Simulation summary

AcAsO (space group Cmcm) | r²SCAN | ε2 at 3 eV excluding the intraband (Drude) term: 3.5 | ε2 at 5 eV excluding the intraband (Drude) term: 8.0
Co5Fe (space group P-62m) | r²SCAN | ε2 at 3 eV excluding the intraband (Drude) term: 15 | ε2 at 5 eV excluding the intraband (Drude) term: 4.7
A-site-ordered perovskite Mn4Cu3DyO12 | r2SCAN+U | ε2 at 3 eV excluding the intraband (Drude) term: 6.1 | ε2 at 5 eV excluding the intraband (Drude) term: 6.2
Ag2Pt3Pd3 (space group C2/m) | r²SCAN | ε2 at 0.5 eV excluding the intraband (Drude) term: 140 | ε2 at 0.75 eV excluding the intraband (Drude) term: 76 | ε2 at 1 eV excluding the intraband (Drude) term: 53 | ε2 at 1.25 eV excluding the intraband (Drude) term: 39 | ε2 at 1.5 eV excluding the intraband (Drude) term: 30 | ε2 at 2 eV excluding the intraband (Drude) term: 18
AlIn2Au4Ba (space group R-3m) | r²SCAN | ε2 at 0.5 eV excluding the intraband (Drude) term: 56 | ε2 at 0.75 eV excluding the intraband (Drude) term: 51 | ε2 at 1 eV excluding the intraband (Drude) term: 38 | ε2 at 1.25 eV excluding the intraband (Drude) term: 25 | ε2 at 1.5 eV excluding the intraband (Drude) term: 31 | ε2 at 2 eV excluding the intraband (Drude) term: 22
ScRuIrGa (space group F-43m) | r²SCAN | ε2 at 0.5 eV excluding the intraband (Drude) term: 64 | ε2 at 0.75 eV excluding the intraband (Drude) term: 29 | ε2 at 1 eV excluding the intraband (Drude) term: 23 | ε2 at 1.25 eV excluding the intraband (Drude) term: 11 | ε2 at 1.5 eV excluding the intraband (Drude) term: 10 | ε2 at 2 eV excluding the intraband (Drude) term: 19
GaNiV2 (space group Immm) | r²SCAN | ε2 at 3 eV excluding the intraband (Drude) term: 20 | ε2 at 5 eV excluding the intraband (Drude) term: 11
PtRh2YB (space group P4/mmm) | r²SCAN | ε2 at 3 eV excluding the intraband (Drude) term: 14 | ε2 at 5 eV excluding the intraband (Drude) term: 9.1
Al4IrSc5 (space group P4/mmm) | r²SCAN | ε2 at 0.5 eV excluding the intraband (Drude) term: 21 | ε2 at 0.75 eV excluding the intraband (Drude) term: 15 | ε2 at 1 eV excluding the intraband (Drude) term: 14 | ε2 at 1.25 eV excluding the intraband (Drude) term: 20 | ε2 at 1.5 eV excluding the intraband (Drude) term: 28 | ε2 at 2 eV excluding the intraband (Drude) term: 29
Hg2Sr (space group Imma) | r²SCAN | ε2 at 0.5 eV excluding the intraband (Drude) term: 69 | ε2 at 0.75 eV excluding the intraband (Drude) term: 31 | ε2 at 1 eV excluding the intraband (Drude) term: 19 | ε2 at 1.25 eV excluding the intraband (Drude) term: 24 | ε2 at 1.5 eV excluding the intraband (Drude) term: 22 | ε2 at 2 eV excluding the intraband (Drude) term: 14
IrMnZrHf (space group F-43m) | r²SCAN | ε2 at 3 eV excluding the intraband (Drude) term: 25 | ε2 at 5 eV excluding the intraband (Drude) term: 11
Zn2AgRh (space group P4/mmm) | r²SCAN | ε2 at 3 eV excluding the intraband (Drude) term: 13 | ε2 at 5 eV excluding the intraband (Drude) term: 5.8
Au8Sc (space group I4/mmm) | r²SCAN | ε2 at 0.5 eV excluding the intraband (Drude) term: 140 | ε2 at 0.75 eV excluding the intraband (Drude) term: 61 | ε2 at 1 eV excluding the intraband (Drude) term: 35 | ε2 at 1.25 eV excluding the intraband (Drude) term: 22 | ε2 at 1.5 eV excluding the intraband (Drude) term: 16 | ε2 at 2 eV excluding the intraband (Drude) term: 8.6
Sn2GeTe3 (space group Immm) | r2SCAN+rVV10 | ε2 at 0.5 eV excluding the intraband (Drude) term: 19 | ε2 at 0.75 eV excluding the intraband (Drude) term: 43 | ε2 at 1 eV excluding the intraband (Drude) term: 64 | ε2 at 1.25 eV excluding the intraband (Drude) term: 66 | ε2 at 1.5 eV excluding the intraband (Drude) term: 91 | ε2 at 2 eV excluding the intraband (Drude) term: 35
La5P4Te (space group Immm) | r2SCAN+rVV10 | ε2 at 0.5 eV excluding the intraband (Drude) term: 5.6 | ε2 at 0.75 eV excluding the intraband (Drude) term: 1.3 | ε2 at 1 eV excluding the intraband (Drude) term: 0.50 | ε2 at 1.25 eV excluding the intraband (Drude) term: 0.34 | ε2 at 1.5 eV excluding the intraband (Drude) term: 1.9 | ε2 at 2 eV excluding the intraband (Drude) term: 6.9
Ni4PdIn (space group F-43m) | r²SCAN | ε2 at 3 eV excluding the intraband (Drude) term: 11 | ε2 at 5 eV excluding the intraband (Drude) term: 7.2
nickel monosilicide (space group Pmmn) | r²SCAN | ε2 at 3 eV excluding the intraband (Drude) term: 13 | ε2 at 5 eV excluding the intraband (Drude) term: 15
Pt5Pd2Sc5 (space group C2/m) | r²SCAN | ε2 at 3 eV excluding the intraband (Drude) term: 8.3 | ε2 at 5 eV excluding the intraband (Drude) term: 13
Ir5HfSc2B2 (space group P4/mbm) | r²SCAN | ε2 at 3 eV excluding the intraband (Drude) term: 19 | ε2 at 5 eV excluding the intraband (Drude) term: 13
Au2Cu5Pd5 (space group C2/m) | r²SCAN | ε2 at 0.5 eV excluding the intraband (Drude) term: 55 | ε2 at 0.75 eV excluding the intraband (Drude) term: 32 | ε2 at 1 eV excluding the intraband (Drude) term: 34 | ε2 at 1.25 eV excluding the intraband (Drude) term: 29 | ε2 at 1.5 eV excluding the intraband (Drude) term: 23 | ε2 at 2 eV excluding the intraband (Drude) term: 16
Sn2ZnPd4Ca (space group R-3m) | r²SCAN | ε2 at 0.5 eV excluding the intraband (Drude) term: 33 | ε2 at 0.75 eV excluding the intraband (Drude) term: 17 | ε2 at 1 eV excluding the intraband (Drude) term: 16 | ε2 at 1.25 eV excluding the intraband (Drude) term: 12 | ε2 at 1.5 eV excluding the intraband (Drude) term: 9.5 | ε2 at 2 eV excluding the intraband (Drude) term: 7.6
ZrNiSe2 (space group P2/m) | r²SCAN | ε2 at 3 eV excluding the intraband (Drude) term: 15 | ε2 at 5 eV excluding the intraband (Drude) term: 5.4
PtPdMg2 (space group I4/mmm) | r²SCAN | ε2 at 0.5 eV excluding the intraband (Drude) term: 41 | ε2 at 0.75 eV excluding the intraband (Drude) term: 37 | ε2 at 1 eV excluding the intraband (Drude) term: 30 | ε2 at 1.25 eV excluding the intraband (Drude) term: 22 | ε2 at 1.5 eV excluding the intraband (Drude) term: 16 | ε2 at 2 eV excluding the intraband (Drude) term: 12
SrZn3As3 (space group P63/m) | r2SCAN+rVV10 | ε2 at 3 eV excluding the intraband (Drude) term: 6.2 | ε2 at 5 eV excluding the intraband (Drude) term: 11
AgCuMg2 (space group P4/mmm) | r²SCAN | ε2 at 0.5 eV excluding the intraband (Drude) term: 12 | ε2 at 0.75 eV excluding the intraband (Drude) term: 21 | ε2 at 1 eV excluding the intraband (Drude) term: 11 | ε2 at 1.25 eV excluding the intraband (Drude) term: 10 | ε2 at 1.5 eV excluding the intraband (Drude) term: 13 | ε2 at 2 eV excluding the intraband (Drude) term: 20
GaAu4Hf (space group Cmmm) | r²SCAN | ε2 at 3 eV excluding the intraband (Drude) term: 18 | ε2 at 5 eV excluding the intraband (Drude) term: 9.6
Zn5RhLa6 (space group Immm) | r²SCAN | ε2 at 0.5 eV excluding the intraband (Drude) term: 89 | ε2 at 0.75 eV excluding the intraband (Drude) term: 44 | ε2 at 1 eV excluding the intraband (Drude) term: 35 | ε2 at 1.25 eV excluding the intraband (Drude) term: 28 | ε2 at 1.5 eV excluding the intraband (Drude) term: 24 | ε2 at 2 eV excluding the intraband (Drude) term: 21
Ca4Pt2Ag (space group R-3m) | r²SCAN | ε2 at 0.5 eV excluding the intraband (Drude) term: 38 | ε2 at 0.75 eV excluding the intraband (Drude) term: 43 | ε2 at 1 eV excluding the intraband (Drude) term: 39 | ε2 at 1.25 eV excluding the intraband (Drude) term: 23 | ε2 at 1.5 eV excluding the intraband (Drude) term: 16 | ε2 at 2 eV excluding the intraband (Drude) term: 16
BaRh4B4 (space group P42/n) | r²SCAN | ε2 at 0.5 eV excluding the intraband (Drude) term: 22 | ε2 at 0.75 eV excluding the intraband (Drude) term: 29 | ε2 at 1 eV excluding the intraband (Drude) term: 26 | ε2 at 1.25 eV excluding the intraband (Drude) term: 22 | ε2 at 1.5 eV excluding the intraband (Drude) term: 22 | ε2 at 2 eV excluding the intraband (Drude) term: 20
Sc3N2S (space group P-3m1) | r²SCAN | ε2 at 3 eV excluding the intraband (Drude) term: 2.3 | ε2 at 5 eV excluding the intraband (Drude) term: 7.8
AgIr4B3 (space group Pmmm) | r²SCAN | ε2 at 0.5 eV excluding the intraband (Drude) term: 44 | ε2 at 0.75 eV excluding the intraband (Drude) term: 32 | ε2 at 1 eV excluding the intraband (Drude) term: 24 | ε2 at 1.25 eV excluding the intraband (Drude) term: 21 | ε2 at 1.5 eV excluding the intraband (Drude) term: 15 | ε2 at 2 eV excluding the intraband (Drude) term: 13
Au2AgCu (space group Pmm2) | r²SCAN | ε2 at 0.5 eV excluding the intraband (Drude) term: 74 | ε2 at 0.75 eV excluding the intraband (Drude) term: 43 | ε2 at 1 eV excluding the intraband (Drude) term: 12 | ε2 at 1.25 eV excluding the intraband (Drude) term: 6.3 | ε2 at 1.5 eV excluding the intraband (Drude) term: 5.1 | ε2 at 2 eV excluding the intraband (Drude) term: 6.9